Calculations on Al_Mg in Ca₄MgAu in F4̄3m, cubic (1/4 substitution) with MACE-MPA-0 (machine-learned potential) yield an energy of substitution of -0.24 eV.